First-principles data

Sc4AuInC2 (space group P-6m2) was studied in DFT-r2SCAN, where its ε2^inter(3 eV) equals 9.8 and its ε2^inter(5 eV) equals 6.3.